First-principles data

[rev-vdW-DF2] Ge2As2Te5 in P-3m1, No. 164, biaxially strained by -1% in the (0001) plane: energy difference ΔE with respect to the unstrained lattice = 1.506 meV atom⁻¹, mean in-plane stress (negative in compression) = -0.904 GPa
[PET-OMat-S (machine-learned potential)] Zn2InGaO5 in P63/mmc, +3% biaxial strain in the (0001) plane: volume = 12.7 Å³/atom